Simulation summary

monoclinic PuPO4 (P21/c) by r²SCAN+U -> ⟨q_Bader⟩(Pu) 2.29 e, ⟨q_Bader⟩(P) 3.87 e, ⟨q_Bader⟩(O) -1.54 e